First-principles data

Calculations on Cu2CdSiSTe2Se (Cm) with EV93 (remark: doubtful) yield a mean electronic dielectric constant ε_∞ of 9.120 and a n_avg (long-wavelength limit, mean over directions) of 3.020.
With r2SCAN, we obtain for LaTeCl (P4/nmm) (remark: without LO-TO splitting) a highest optical phonon frequency at Γ of 236 cm^-1.
Calculations on Sc4Zn3AgSn4 (Imm2) with HSE06 yield a theoretical band gap E_g of 0.00 eV.
Calculations on Fr2PI4Br (I4mm) with PET-MAD-S 1.6 (machine-learned potential) yield an average volume per atom of 46.5 A^3/atom.
Calculations on Y4Se5S (P-1) with r2SCAN yield a low-frequency dielectric constant of 16.9.
With SCAN+rVV10, we obtain for Ti2CdCl4 (C2/m) (pressurized to 2 GPa) an average volume per atom of 22.1 A^3/atom.
With LDA, we obtain for PbGe5 (P3m1) an average volume per atom of 24.3 A^3/atom.
With PBEsol, we obtain for NaLi2VS2Se2 (Cmm2) a mean electronic dielectric constant ε_∞ of 3.148 and a n_avg (long-wavelength limit, mean over directions) of 1.774.
With LDA, we obtain for CdGaSbTe (R3m) an average volume per atom of 30.2 A^3/atom.
With r2SCAN, we obtain for TiNb3C3 (R3m) a density of states N(E) averaged over approximately E_F ± 0.2 eV of 0.546 states/eV per atom.
Calculations on In3Ga2P2Sb3 (C2) (biaxial ε_∥ = +0.8%, (010) plane) with HISS yield a theoretical direct gap E_g,dir of 1.261 eV, an E_strained − E_unstrained of 1.089 meV per atom and a mean in-plane stress σ_∥ (positive = tensile) of 0.771 GPa.
With r2SCAN, we obtain for Nb2MoO8 (P1) (biaxial ε_∥ = +1.6%, (001) plane) a low-frequency dielectric constant of 19.3.
With PBEsol, we obtain for ScTiCu2 (Pmma) an average volume per atom of 15.2 A^3/atom.
With SevenNet-l3i5 (machine-learned potential), we obtain for TaRu3 (P6_3/mmc) an average volume per atom of 14.9 A^3/atom.
Calculations on Na2PbGeTe3Se (Cm) with PBEsol yield a ΔH_f of -0.50 eV per atom.
With TM, we obtain for HfAuGa (F-43m) (biaxial ε_∥ = +3%, (001) plane) an average volume per atom of 20.2 A^3/atom.
Calculations on 2H-TaS2 with rSCAN yield a density of states N(E) averaged over approximately E_F ± 0.2 eV of 0.765 states/eV per atom.
With HSE06, we obtain for Ag2CdSiSTe3 (Cm) a ΔH_f of -0.33 eV per atom.
With rVV10, we obtain for SnHfV2S8 (P2/m) a total magnetic moment per atom of 0.15 μB/atom.
With rVV10, we obtain for Zr2SnPtSe4Te4 (Cm) an average volume per atom of 28.5 A^3/atom.
Calculations on BaVF6 (R-3m) with r2SCAN yield an average volume per atom of 14.0 A^3/atom.
With BEEF-vdW, we obtain for LaTi2Ni (P4/mmm) (keeping the LaSc2Ni lattice) (remark: without LO-TO splitting) a highest optical phonon frequency at Γ of 185 cm^-1.
Calculations on C2Cl4S2 (P2_1/c) with optB88-vdW yield an average volume per atom of 21.6 A^3/atom.
With N12, we obtain for CdZn2HgSeTe3 (Cm) a ΔH_f of -0.35 eV per atom.